Calculated properties

Task: estimate the r2SCAN meta-GGA result for the (110) surface of Sc2RuNi (Fm-3m) (8.9 Å film).
Answer: DOS within ~0.2 eV of EF 0.656 states/eV per atom

Q: What does vdW-DF3-opt1 give for the (101) surface of Ti5Te4 (I4/m) (13.8 Å film)?
A: The DOS within ~0.2 eV of EF is 1.003 states/eV per atom.

Task: estimate the HSE12s result for a (110)-oriented surface of CoNiZnGe (F4̄3m) (d_slab = 6.0 Å) (remark: doubtful).
Answer: DOS within ~0.2 eV of EF 0.413 states/eV per atom and spin polarization ratio near the Fermi energy 9.84 %

Task: estimate the HSE03+SOC result for a (110)-oriented surface of TaW₂Mo (Fm3̄m) (d_slab = 6.7 Å).
Answer: DOS within ~0.2 eV of EF 0.790 states/eV per atom

Q: What does DFT (PBEsol) give for a (110)-oriented surface of Ir₂CoZn (P4mm) (d_slab = 7.6 Å)?
A: The DOS within ~0.2 eV of EF is 1.180 states/eV per atom, the spin polarization ratio near the Fermi energy is -30.84 % and the largest single-site spin moment (m_max) is 1.531 Bohr magnetons.

Q: What does r2SCAN+SOC give for Zr₃Ti₂Ag (P4/mmm)?
A: The DOS within ~0.2 eV of EF is 1.105 states/eV per atom.

Task: estimate the DFT (PBEsol) result for a (010)-oriented surface of orthorhombic Ti₃Sn (d_slab = 10.4 Å).
Answer: DOS within ~0.2 eV of EF 1.374 states/eV per atom

Q: What does r2SCAN+SOC give for a (110)-oriented surface of La₂ZnIn (P4/mmm) (d_slab = 5.3 Å) (remark: doubtful: the cells may differ in a second way, such as a distortion that only some of them made, so their differences needn't come from the stated change)?
A: The DOS within ~0.2 eV of EF is 1.191 states/eV per atom.

Q: What does HSE06 hybrid DFT give for a (001)-oriented surface of Pd₃AgZn (C2/m) (d_slab = 21.1 Å)?
A: The DOS within ~0.2 eV of EF is 0.253 states/eV per atom.

Task: estimate the r2SCAN+D3(BJ) result for a sheet of MoReS3Se (Cm) (2 layers).
Answer: DOS within ~0.2 eV of EF 0.482 states/eV per atom

Q: What does r2SCAN meta-GGA give for the (11-20) surface of RuRh3Co2 (P3m1) (4.0 Å film)?
A: The DOS within ~0.2 eV of EF is 1.036 states/eV per atom, the spin polarization ratio near the Fermi energy is -20.55 % and the largest single-site spin moment (m_max) is 2.222 Bohr magnetons.

Task: estimate the DFT (PBEsol) result for CoPd2Ni5 (Immm).
Answer: DOS within ~0.2 eV of EF 1.188 states/eV per atom, spin polarization ratio near the Fermi energy -67.81 %, VRH shear modulus G 64.52 GPa, Young's modulus (Voigt–Reuss–Hill average) 175.9 GPa, largest single-site spin moment (m_max) 1.780 Bohr magnetons and Poisson's ratio νH in the Hill approximation 0.363